Crystal	System	Functional	Remark	0 K thermochemical threshold energy [eV]
gas-phase dissociative ionization e⁻ + Ru(acac)(cod) → Ru(cod)⁺ + acac + 2 e⁻	acac: acetylacetonato, cod: 1,5-cyclooctadiene	PBE0-D3(BJ)//ωB97X-D3(BJ)	not checked against measurements	10.21